[DFT-HSE06] monoclinic HfO2, (Vac_O–Vac_O) defect complex, charge +1, spin 1/2, on the O site with 4 Hf at a mean 2.20 Å and the O site with 3 Hf at a mean 2.08 Å, about C1 symmetry, nucleus: Hf with 6 O at 2.03 to 2.22 Å, with the most spin (remark: hardly checked against measurements for such a metal; the orbital term is left out, and may be large; the isotropic part lacks core polarization): ¹⁷⁷Hf A-tensor eigenvalue of smallest magnitude = 105 MHz, intermediate-magnitude principal value of the ¹⁷⁷Hf hyperfine tensor = 109 MHz, ¹⁷⁷Hf HFC principal value Aii (greatest in magnitude) = 140 MHz
[DFT-HSE06] 4H-CSi in P6_3mc, hexagonal, (P_Si–N_i) defect complex, 4H polytype, charge +1, spin 1/2, on the quasi-cubic site of Si, about C1 symmetry, nucleus: C with 1 P at 1.80 Å and 3 Si at 1.88 to 1.93 Å, 2.72 Å from the atom with the most spin: isotropic ¹³C hyperfine coupling constant = 18.2 MHz, ¹³C anisotropic hyperfine parameter b (A∥ = a + 2b) = 3.24 MHz, atomic spin population (Voronoi partitioning) = 0.028 electrons, s-orbital spin population in the atom's PAW sphere = 0.003 electrons, p-orbital spin population in the atom's PAW sphere = 0.015 electrons
[optB88-vdW//r2SCAN+rVV10] amorphous SiO2 with 4.1 OH per nm², carrying the product of O-H* + RuCpEt(CO)2 → O-Ru(C5H5)(CO)2* + C2H6, reaction Ru(C5H5)(CO)2* + H2 → RuH(CO)2* + CpH, 1.45 nm² cell (remark: not checked against measurements; one patch of a glass that a learned potential made; other bonds change too; the precursor's own reaction is doubtful; the slab has a lower form): ΔEr for forming the adsorbed products from the non-interacting reactants = 1.09 eV, desorption energy E_des of the gas-phase product = 0.38 eV
[transition-state theory on optB88-vdW//r2SCAN+rVV10] amorphous Si3N4 with 4.3 NH2 and 4.3 NH per nm², carrying the product of N-H* + Ru(C6H6)(chd) → N-Ru(C6H6)(chd·H)*, reaction Ru(C6H6)(chd·H)* + H2 → Ru(chd·H)(H2)* + C6H6 (with the co-reactant's H-H bond parted), 1.16 nm² supercell, gas pressure 10 Pa (remark: not checked against measurements; a lower path may exist; its edge-sharing tetrahedra may be unusually reactive; one patch of a glass that a learned potential made; the precursor's own reaction is doubtful; the slab has a lower form): Arrhenius Ea of the reaction from the adsorbed state at 250 °C = 0.50 eV, log10 k_fwd (k_fwd in s⁻¹, adsorbed reactant) at 250 °C = 6.5, log10 of the reverse rate constant in s⁻¹ at 250 °C = 6.0, log10 of the reaction probability per impingement at T = 250 °C = -5.8
[r2SCAN+rVV10] clean p(2×2)-reconstructed Si(100) surface with asymmetric (buckled) dimers after uptake of 10.2 F atoms/nm², removal of one surface atom as SiF4(g), 1.18 nm² supercell (remark: not checked against measurements; a rebuilt layer, which a real surface needn't reach; an upper bound): lowest removal energy found among the sites, with any ligands supplied by the surface = 3.20 eV
[r2SCAN+rVV10] short-circuited NbN(111)/Pca2_1-Hf0.5Zr0.5O2(001)/NbN(111) heterostructure with each electrode terminated by its N plane, 8 cation planes thick, ordered alloy, rock-salt NbN strained to fit the film, abrupt single-domain model, polarization counted from cubic fluorite, at the interface that the polarization points toward (remark: not checked against measurements; an electrode reconstructed; the film reconstructed here): density of atomic contacts across the interface between film-side Hf and electrode-side Nb = 12.6 per nm², closest Hf(film)···Nb(electrode) contact = 3.28 Å, average Hf–Nb contact length (Hf in the film, Nb in the electrode) = 3.60 Å
[HSE06 on r2SCAN geometries] am-Ga2O3, O atom (bonded to 3 Ga at 1.88 to 1.91 Å), defect-free, melt-quenched sample 2 (remark: such values missed their lab check; a learned potential made the glass): ¹⁷O NMR quadrupolar coupling parameter C_Q = 5.07 MHz
[PBE0-D3(BJ)] gaseous TeMeEt: shortest centre–ligand Te–C bond length = 2.137 Å, longest Te–C coordination distance at the Te center = 2.149 Å, IAO partial charge of the central Te atom = 0.27 e, Bader partial charge on the Te centre = 0.41 e
[RPBE//rev-vdW-DF2] TaBr4(ads) → TaBr3(ads) + Br(ads) on Al-terminated Al3Ta(110) (remark: this method puts whole depositions too far uphill): energy change of the surface reaction, each species adsorbed on its own = -0.23 eV
[r2SCAN+rVV10+SOC] interstitial H inside the layer in free-standing monolayer 2H-MoTe2 (remark: such values missed their lab check): (+/0) level relative to the valence band maximum = 0.60 eV, donor ionization energy (+/0) = 0.44 eV, CTL (+1/0) w.r.t. vacuum = -4.34 eV, acceptor ionization energy (0/-) = 1.19 eV, (0/-) level's depth below the conduction band minimum = -0.15 eV, CTL (0/-1) w.r.t. vacuum = -3.76 eV
[r2SCAN+rVV10 with PBEsol's Born charges and ε∞] anatase-type TiO2 with Ti-site co-doping by 2 Sc and 1 Mo per 16 formula units, energetically most favorable arrangement found, stress-free cell (P-4m2), referred to ideal anatase axes with a ≤ b, mechanically clamped single-domain response at 0 K (remark: this method missed its lab check; the soft mode is very sensitive to the pseudopotentials): dielectric constant along b between fields of ±1 MV/cm = 67.2, b-axis polarisation at 1 MV/cm relative to zero field = 5.86 μC/cm2, ESD at 1 MV/cm along b = 2.59 J/cm³
[DFT-r2SCAN] 2H-MoS2 in P63/mmc, C on S's site next to Cl on S's site, 2H polytype, at the measured lattice, charge -1, C3v symmetry, local vibrational mode: the highest of 2, 2-fold degenerate: KE(defect C)/KE(mode) = 0.94
[ωB97M-V//ωB97X-D3(BJ)] the gas-phase ion-pair formation e⁻ + ZnF(acac) → ZnF⁻ + acac⁺ (rearranged) + e⁻, acac: acetylacetonato (remark: not checked against measurements): thermodynamic threshold (T = 0 K) = 10.38 eV
[DFT-r2SCAN] Ti substituting for Si at the metastable form of the coincidence interface of C54 TiSi2(001) with N-terminated wurtzite AlN(000-1), substituting for Si 3.0 Å from the interface plane, one antisite atom per 0.79 nm², matched at 4:9 surface cells, rotated by 0.1°, AlN strained by 2.5% and 1.9%, with a the shortest axis and c the longest (remark: not checked against measurements; an idealized interface, with no sites tried inside the AlN; the clean interface may be only metastable): bulk-to-segregation-site energy difference for the solute, substitutional in bulk TiSi2 as reference (negative = exothermic segregation) = -1.21 eV
[DFT-r2SCAN] amorphous InGaO_x (In/Ga = 3/1), O atom (bonded to 2 In and 1 Ga; 2.56 Å from the defect) at an O vacancy holding one H (charge +1; as H on metal; the missing O was bonded to 2 In and 2 Ga; nearest metals Ga at 2.0 Å, In at 2.1 Å, Ga at 2.3 Å, In at 2.7 Å and Ga at 3.3 Å) (remark: such values missed their lab check; a learned potential made the glass): ¹⁷O NMR quadrupolar coupling parameter C_Q = 5.34 MHz, electric field gradient asymmetry parameter = 0.10
[r2SCAN-D4/SMD//B3LYP-D4 with no outer waters] aqueous equilibrium [Ge(OH)5]⁻ + C6H6O2 ⇌ [Ge(C6H4O2)(OH)3]⁻ + 2 H2O, ligand, in any protonation state: catecholate (remark: not checked against measurements, and ωB97M-V/SMD's mean absolute error on binding constants is 8.1 log units): logarithmic equilibrium constant log K at 25 °C = 8.7
[r2SCAN ΔSCF on r2SCAN+rVV10 geometries] bare (111)-oriented copper surface, surface Cu atom (bonded to H and 9 Cu, and to Si of the adsorbate; 0.1 Å above the adsorbate-free surface's top heavy atom; one of 2 alike) beside the adsorbed product of the step SiH4 → SiH3* + H*, surface concentration Γ = 1.14 nm⁻² (remark: its lab check passed, but had no case like this; the product may have lower forms): Fermi-referenced Cu 2p3/2 XPS binding energy calibrated to a single measured peak = 932.92 eV, ΔEB(Cu 2p3/2) relative to the substrate line = 0.12 eV, initial-state term of ΔEB(Cu 2p3/2) relative to the substrate line = 0.14 eV, final-state (screening) contribution to the Cu 2p3/2 binding energy shift from the substrate line = -0.02 eV
[r2SCAN+rVV10] Nb2O5 in non-crystalline form, one H2 molecule, static structure, most stable location in one simulation box, center-to-nearest-atom distance in undisturbed glass: 2.62 Å, shortest contact: H···O 2.45 Å (remark: a learned potential made the glass): net charge of the molecule from Bader analysis = 0.02 e, molecular bond length = 0.754 Å, maximum displacement d_max of any glass atom = 0.07 Å, strain energy of the glass network = 0.03 eV
[PBE0-D3(BJ)//ωB97X-D3(BJ)] gas-phase dissociative ionization e⁻ + PH(NHMe)2 → PH(NHMe) + NHMe⁺ (rearranged) + 2 e⁻ (remark: not checked against measurements): thermodynamic threshold (T = 0 K) = 9.10 eV
[r2SCAN on HSE06 geometries] monoclinic ZrO2 in P21/c, As on O's site, charge +2, spin 1/2, on the O site with 3 Zr at a mean 2.09 Å, about C1 symmetry, nucleus: Zr with 6 O at 2.03 to 2.34 Å and 1 As at 2.86 Å, 2.86 Å from the atom with the most spin (remark: this charge is never the stable one; the isotropic part lacks core polarization; in a test radical the isotropic part was over 25% off the all-electron value): ⁹¹Zr dipolar hyperfine term T (A∥ = a_iso + 2T) = -10.1 MHz
[rev-vdW-DF2] reaction Ir(cyclo[CH2CHCHCHCHCH])(MeCp)* → Ir(MeCp)* + cyclo[CH2CHCHCHCHCH]* on Ir(211) (remark: this method puts whole depositions too far uphill; a pose with a barely broken bond is lower): energy change of the surface reaction, each species adsorbed on its own = -0.73 eV
[ωB97M-V//ωB97X-D3(BJ)] dissociative electron attachment to gas-phase AlCl3(CO) giving AlCl2(CO)⁻ (a weakly bound complex of fragments) + Cl (remark: not checked against measurements): thermodynamic threshold (T = 0 K) = 2.94 eV
[r2SCAN + T-matrix and Boltzmann transport] magnesium oxide (MgO) in Fm-3m, cubic, C_O center, charge state +4, off-site C (interstitial–vacancy-like), free-carrier scattering neglected, defect concentration 1×10²⁰ cm⁻³ (remark: this method missed its lab check on dopants that give free carriers; the defect's scattering is probably a little low): decrease in the lattice contribution to the thermal conductivity at 300 K = 39 %, thermal resistivity increment ΔW (300 K) = 12 m K/kW
[scalar-relativistic ωB97M-V] isolated system of one neutral manganese atom and one neutral technetium atom, classical trajectories on the repulsive branch of the lowest potential curve found, at the stated c.m. energy (remark: not checked against measurements): momentum-transfer cross section at 100 eV = 3.54 Å², momentum-transfer cross section at 300 eV = 2.32 Å², momentum-transfer cross section at 1000 eV = 1.35 Å², momentum-transfer cross section at 3000 eV = 0.712 Å²